amorphous SiO2 film surface with an areal OH density of 4.1/nm², reaction O-H* + Hf(NMe2)4 → O-Hf(NMe2)3* + HNMe2 (Hf(NMe2)4 = tetrakis(dimethylamido)hafnium) at a full inhibitor layer of CF3COOH (bound by CF3COOH + OH* → C2O2F3* + H2O; 3.4 per nm²), lateral cell area 1.45 nm², under 10 Pa of gas
functional: transition-state theory on rev-vdW-DF2//r²SCAN+rVV10
remark: not checked against measurements; from a constrained structure, not a true saddle; one patch of a glass that a learned potential made; the slab has a lower form; with estimated vibrations
log10 of the rate constant from the adsorbed state in s⁻¹ at 250 °C: 6.2

amorphous Al2O3 film surface with an areal OH density of 7.2/nm², reaction MoF6 → MoF5* + F* at a full inhibitor layer of (dimethylamino)trimethylsilane (bound by SiMe3(NMe2) + H* → SiC3H9* + C2H7N; 2.7 per nm²), lateral cell area 1.11 nm², under 10 Pa of gas
functional: transition-state theory on optB88-vdW//r²SCAN+rVV10
remark: not checked against measurements; one patch of a glass that a learned potential made; the slab has a lower form; with estimated vibrations
log10 of the rate constant from the adsorbed state in s⁻¹ at 400 °C: -8.1

bare W(110) surface, reaction Mo(cht)(CO)3 → C10H7MoO3* + H* (by C-H scission; Mo(cht)(CO)3 = tricarbonyl(cycloheptatriene)molybdenum) at a full inhibitor layer of acetylacetone (enol) (bound by Hacac → C5H7O2* + ½ H2; 2.7 per nm²), lateral cell area 1.48 nm², under 10 Pa of gas
functional: transition-state theory on rev-vdW-DF2//r²SCAN+rVV10
remark: not checked against measurements; with estimated vibrations
log10 of the rate constant from the adsorbed state in s⁻¹ at 250 °C: -16.2

amorphous Ta2O5 film surface with an areal OH density of 4.7/nm², reaction Mo(C6H6)2 → Mo(C6H6)* + C6H6, lateral cell area 1.27 nm², under 10 Pa of gas
functional: transition-state theory on optB88-vdW//r²SCAN+rVV10
remark: r2SCAN+rVV10 missed its lab check on sticking probabilities; a lower path may exist; a structure isn't fully relaxed; one patch of a glass that a learned potential made; the products lie above the transition state; the slab has a lower form; with estimated vibrations
log10 of the rate constant from the adsorbed state in s⁻¹ at 250 °C: -4.4

amorphous HfO2 film surface with an areal OH density of 6.7/nm², reaction O-H* + Hf(MeCp)2Me(OMe) → O-Hf(MeCp)2Me* + MeOH (Hf(MeCp)2Me(OMe) = methoxo(methyl)bis(methylcyclopentadienyl)hafnium) at a full inhibitor layer of butanethiol (bound by BuSH + OH* → C4H9S* + H2O; 3.3 per nm²), lateral cell area 1.19 nm², under 10 Pa of gas
functional: transition-state theory on HSE06-D3(BJ)//r²SCAN+rVV10
remark: not checked against measurements; a surface atom is drawn up, over an unknown barrier; an unconfirmed saddle; one patch of a glass that a learned potential made; with estimated vibrations
log10 of the rate constant from the adsorbed state in s⁻¹ at 250 °C: -6.0

β-Si3N4(0001) with 6.0 OH and 6.0 NH per nm², carrying the product of O-H* + Ru(tmm)(CO)3 → O-Ru(CO)3(tmm·H)*, reaction Ru(CO)3(tmm·H)* + H2 → RuH(CO)3(tmm·H)* + H* (with that H on an atom that held the fragment), lateral cell area 1.50 nm², under 10 Pa of gas
functional: transition-state theory on HSE06-D3(BJ)//r²SCAN+rVV10
remark: not checked against measurements; the slab has a lower form; with estimated vibrations
log10 of the rate constant from the adsorbed state in s⁻¹ at 250 °C: 6.7

amorphous Si2N2O with 1.7 NH2, 3.4 OH and 3.4 NH per nm², reaction O-H* + Ru(tmm)(CO)3 → O-Ru(CO)3(tmm·H)* (Ru(tmm)(CO)3 = tricarbonyl(trimethylenemethane)ruthenium) at a full inhibitor layer of (dimethylamino)trimethylsilane (bound by SiMe3(NMe2) + H* → SiC3H9* + C2H7N; 2.5 per nm²), less one molecule per cell,, 1.18 nm² cell, gas at 10 Pa
functional: transition-state theory on optB88-vdW//r²SCAN+rVV10
remark: not checked against measurements; its edge-sharing tetrahedra may be unusually reactive; one patch of a glass that a learned potential made; the slab has a lower form; with estimated vibrations
log10 of the rate constant from the adsorbed state in s⁻¹ at 250 °C: -8.4

bare (100) face of TiN, reaction [C5H7O2]* + Ru(tmm)(CO)3 → [C5H7O2]Ru(tmm)(CO)2* + CO (Ru(tmm)(CO)3 = tricarbonyl(trimethylenemethane)ruthenium) at a full inhibitor layer of acetylacetone (enol) (bound by Hacac → C5H7O2* + ½ H2; 3.4 per nm²), lateral cell area 1.78 nm², under 10 Pa of gas
functional: transition-state theory on rev-vdW-DF2//r²SCAN+rVV10
remark: not checked against measurements; from a constrained structure, not a true saddle; its electronic state is in doubt; with estimated vibrations
log10 of the rate constant from the adsorbed state in s⁻¹ at 250 °C: -39.7

bare Cu(111), reaction Et2S → C2H5S* + C2H5* (Et2S = diethyl sulfide), 0.88 nm² cell, gas at 10 Pa
functional: transition-state theory on optB88-vdW//r²SCAN+rVV10
remark: r2SCAN+rVV10 missed its lab check on sticking probabilities; a structure isn't fully relaxed; with estimated vibrations
log10 of the rate constant from the adsorbed state in s⁻¹ at 250 °C: 0.2

bare Co(0001) surface, reaction Hf(NMe2)4 → Hf(NMe2)3* + NMe2* (Hf(NMe2)4 = tetrakis(dimethylamido)hafnium) at a full inhibitor layer of butanethiol (bound by BuSH → C4H9S* + ½ H2; 6.1 per nm²), less one molecule per cell,, lateral cell area 1.47 nm², under 10 Pa of gas
functional: transition-state theory on rev-vdW-DF2//r²SCAN+rVV10
remark: not checked against measurements; a structure isn't fully relaxed; a surface atom is drawn up, over an unknown barrier; from a constrained structure, not a true saddle; with estimated vibrations
log10 of the rate constant from the adsorbed state in s⁻¹ at 250 °C: -38.8

amorphous TiO2 film surface with an areal OH density of 4.1/nm², reaction O-[C5H13O2Si]* + MoO2Cl2 → O-MoOCl2(O[C5H13O2Si])* at a full inhibitor layer of trimethoxy(propyl)silane (bound by Si(nPr)(OMe)3 + H* → SiC5H13O2* + CH4O; 2.0 per nm²), less one molecule per cell,, lateral cell area 1.46 nm², under 10 Pa of gas
functional: transition-state theory on HSE06-D3(BJ)//r²SCAN+rVV10
remark: not checked against measurements; from a constrained structure, not a true saddle; one patch of a glass that a learned potential made; with estimated vibrations
log10 of the rate constant from the adsorbed state in s⁻¹ at 400 °C: 3.9

bare Ru(0001) surface, reaction [C6H17N2Si]* + Ta(NMe2)5 → NMe2* + [C6H17N2Si]Ta(NMe2)4* (Ta(NMe2)5 = pentakis(dimethylamido)tantalum) at a full inhibitor layer of bis(dimethylamino)dimethylsilane (bound by SiMe2(NMe2)2 → SiC6H17N2* + ½ H2; 1.9 per nm²), less one molecule per cell,, lateral cell area 1.57 nm², under 10 Pa of gas
functional: transition-state theory on optB88-vdW//r²SCAN+rVV10
remark: not checked against measurements; a structure isn't fully relaxed; from a constrained structure, not a true saddle; with estimated vibrations
log10 of the rate constant from the adsorbed state in s⁻¹ at 250 °C: -20.2